Simulation summary

At the r2SCAN-D4/SMD//B3LYP-D4 with no outer waters level, the aqueous conversion of [MoF(OH)3(H2O)2] (distorted octahedral, triplet) to [MoF(OH)3(H2O)] (trigonal bipyramidal, triplet) (water in the balanced reaction taken as liquid) (remark: not checked against measurements) shows a change in standard Gibbs free energy at 25 °C of -4.6 kJ mol⁻¹.

At the RPBE//r2SCAN+rVV10 level, the removal of one surface atom as InBr3(g) on HBr/InP(110) (2.0 molecules nm⁻² adsorbed on the clean surface) (surface unit cell of 1.47 nm²) (remark: not checked against measurements; an upper bound) shows a removal energy at the easiest site found, with any ligands taken from the surface of 2.19 eV.

At the PBEsol + transition-state theory with r2SCAN vibrations level, the Ir vacancy on fcc Ir(311) (ideal cut) (remark: the same calculation in r2SCAN missed its lab check on pure metals' adatoms) shows a log10[D<sub>d</sub> (cm²/s)] along [0-11] at T = 300 °C of -19.0, a log10 of the surface-layer thickness–diffusivity product for mass transport (δD, cm^3 s^-1), 100 °C, along [0-11] of -45.0, a log10 of the surface-layer thickness–diffusivity product for mass transport (δD, cm^3 s^-1), 300 °C, along [0-11] of -32.6 and a log10 of the surface-layer thickness–diffusivity product for mass transport (δD, cm^3 s^-1), 400 °C, along [0-11] of -29.1.

At the LAK on r2SCAN geometries level, an O atom (bonded to 3 Ga; 2.00 Å from the defect) at interstitial H (charge -1; as a hydroxyl; nearest metals Ga at 2.6 Å, Ga at 2.6 Å, Ga at 2.8 Å, Ga at 2.9 Å and Ga at 3.1 Å) in Ga<sub>2</sub>O<sub>3</sub> in the amorphous state (remark: such values missed their lab check; a learned potential made the glass; metals trap two of the electrons, and in HSE06 such forms are almost never as stable as charge +1; includes a lasting rearrangement of the glass) shows a ¹⁷O quadrupolar coupling constant C_Q of 3.28 MHz.

At the r2SCAN with semicore states level, an O atom (bonded to 2 In, 1 Ga and 1 Zn at 1.89 to 2.12 Å) in amorphous mixed oxide of indium, gallium and zinc in the atomic proportions 5:1:3 (undefected host, quenched structure no. 3) (remark: such values missed their lab check; a learned potential made the glass; the sign means little, as η is near 1) shows a ¹⁷O quadrupolar coupling constant C_Q of -2.51 MHz.

According to HSE06, B on Si's site next to interstitial H in alpha-quartz SiO2 (P3221) (charge -1, spin 1/2, about C1 symmetry, nucleus: O with 2 Si at 1.60 to 1.61 Å, 2.38 Å from the atom with the most spin) (remark: this charge is never the stable one) has an isotropic hyperfine interaction with the oxygen-17 nucleus of -25.1 MHz, a ¹⁷O dipolar hyperfine coupling T (A∥ = a<sub>iso</sub> + 2T) of -3.53 MHz, an e²qQ/h for ¹⁷O of -5.60 MHz, an asymmetry parameter η of 0.12, a spin-up minus spin-down electron count in the atom's Voronoi cell of 0.020 electrons and a s-projected spin magnetization within the atom's PAW sphere of 0.003 electrons.

At the r2SCAN+rVV10 level, the reaction OH* + H2 → H* + H2O on O-covered TiN(111) (1 ML O in the sites the next N layer would occupy), 1/3 of the O carrying H (0.93 nm² surface unit cell) (remark: not checked against measurements) shows a reaction energy to the adsorbed products, relative to the separated reactants of 1.01 eV, a reaction energy from the separated reactants to the separated products of 1.66 eV and a ΔE<sub>des</sub> (gaseous product) of 0.65 eV.

According to rev-vdW-DF2, the reaction Ti(N(CH3)2)2(C2H5)Cl* + H* → Ti(N(CH3)2)2Cl* + C2H6* on Al-terminated Al3Ti(110) has a Ti–C distance in the transition state, breaking bond of 2.30 Å, a C-H bond length in the transition state (forming bond) of 1.55 Å, a magnitude of the imaginary frequency at the transition state in the rigid-slab approximation of 968 1/cm, a net adsorbate charge at the transition state from Bader analysis of -1.52 e and a change in forward activation energy on including zero-point energy of -0.03 eV.

At the rev-vdW-DF2 level, the surface reaction NbBr* + H* → Nb* + HBr* on the Si-terminated NbSi<sub>2</sub>(10-12) surface (remark: this method missed its lab check; only an estimate, as no saddle converged; the top lies below the separated reactants or products) shows a barrier height from the separately adsorbed reactants of 2.49 eV.

According to r2SCAN, an extra Al atom in amorphous Sc2O3 (charge +3, mean over cells) (remark: a learned potential made the glass) has a Bader net charge q<sub>B</sub> of Al at the initial site of the migration path of 2.56 e, a total magnetization at the starting point of the migration path of 0 Bohr magnetons, a d<sub>min</sub>(Al–X), X = any atom, migration initial state of 1.75 Å and a strain energy of the glass in the initial state of migration of 5.23 eV.

According to PBEsol on HSE06 geometries, the vacancy–nitrogen complex (V<sub>Zn</sub>–N<sub>O</sub>) in indium gallium zinc oxide (InGaZnO<sub>4</sub>) (P2/m) (Ga and Zn ordered in rows, charge -2, spin 1/2, on the O site with 2 Ga and 2 Zn at a mean 2.03 Å, about Cs symmetry, nucleus: In with 6 O at 2.14 to 2.23 Å, 3.1 Å from the atom with the most spin) (remark: the isotropic part lacks core polarization) has an A<sub>iso</sub>(¹¹⁵In) of -34.4 MHz and a b(¹¹⁵In) (A∥ = a + 2b) of 0.34 MHz.

According to r2SCAN+rVV10, HCl on fluorinated rutile GeO<sub>2</sub>(110) (5.6 terminal F and 5.6 bridging F per nm²) (0.93 intact molecules per nm²) has a surface deformation energy of 0.01 eV, a molecular deformation energy on adsorption of 0.00 eV, an interaction energy of the deformed adsorbate and surface of -0.28 eV, a non-local dispersion part of the adsorption energy of -0.11 eV, a ΔE<sub>ZPE</sub> on adsorption of 0.03 eV and a highest harmonic ν̃ of the adsorbate of 2907 1/cm.